With r2SCAN shifted to the HSE06 gap, we obtain for SnSb4O12 (space group I4/mmm) a refractive index at 589 nm (E ⊥ c) of 2.02 and a refractive index at 589 nm for light polarized along c of 2.05.

Calculations on Ag3Mn(PO4)2 (space group P-1, triclinic) with r2SCAN+U shifted to the HSE06 gap yield a n (λ = 589 nm, E at 55° to c) of 1.94, a n(589 nm) at 21° from the a axis of 2.11 and a n (λ = 589 nm, E at 36° to c) of 2.13.

Calculations on NaPbIF2 (space group Cmcm, orthorhombic) with r2SCAN shifted to the HSE06 gap yield a RI at 589 nm (along a) of 2.11, a refractive index along the b axis at 589 nm of 1.99 and a refractive index at 589 nm for light polarized along c of 2.08.

Calculations on NaSi2N3 (space group Cmc2_1, orthorhombic) with r2SCAN shifted to the HSE06 gap yield a RI at 589 nm (along a) of 1.99, a refractive index along the b axis at 589 nm of 1.93 and a refractive index at 589 nm for light polarized along c of 1.95.

With r2SCAN+rVV10 shifted to the HSE06 gap, we obtain for C9H13F6N2O2PRu (space group P1, triclinic) a refractive index at 589 nm in a direction 43° from the b axis of 1.62, a n(589 nm) at 34° from the a axis of 1.65 and a n (λ = 589 nm, E at 43° to c) of 1.79.

With r2SCAN+rVV10 shifted to the HSE06 gap, we obtain for BiBrCl4 (space group C2/c) a refractive index along the b axis at 589 nm of 1.93, a n (λ = 589 nm, E at 43° to c) of 1.94 and a n(589 nm) at 45° from the a axis of 2.51.

Calculations on Pd(NH3)2(NO2)2 (space group P-1) with r2SCAN+rVV10 shifted to the HSE06 gap yield a n(589 nm) at 58° from the a axis of 1.62, a refractive index along the b axis at 589 nm of 1.94 and a n (λ = 589 nm, E at 31° to c) of 2.02.

Calculations on RbMgRhCl6 (space group P312, trigonal) with r2SCAN+rVV10 shifted to the HSE06 gap yield a refractive index at 589 nm (E ⊥ c) of 1.85 and a refractive index at 589 nm for light polarized along c of 1.80.

Calculations on Cd(BrO3)2·2H2O (space group P2_12_12_1, orthorhombic) with r2SCAN+rVV10 shifted to the HSE06 gap yield a RI at 589 nm (along a) of 1.78, a refractive index along the b axis at 589 nm of 1.89 and a refractive index at 589 nm for light polarized along c of 1.83.

Calculations on C16H20CuMo6N6O22 (space group P-1) with r2SCAN+rVV10 shifted to the HSE06 gap yield a n(589 nm) at 33° from the a axis of 1.79, a refractive index at 589 nm in a direction 43° from the b axis of 1.97 and a n (λ = 589 nm, E at 20° to c) of 2.02.

Calculations on krieselite (Al2GeO4F2) with r2SCAN shifted to the HSE06 gap yield a RI at 589 nm (along a) of 1.63, a refractive index along the b axis at 589 nm of 1.64 and a refractive index at 589 nm for light polarized along c of 1.63.

With r2SCAN+rVV10 shifted to the HSE06 gap, we obtain for wurtzite GaSb (space group P6_3mc, hexagonal) a refractive index at 589 nm (E ⊥ c) of 4.59 and a refractive index at 589 nm for light polarized along c of 4.38. When GaSb (F-43m) is measured, the refractive index is 3.7 (single crystal, at 4300 nm). When GaSb (zincblende, F-43m) is measured, the refractive index is 4 (at 1700 nm, near band-gap wavelength).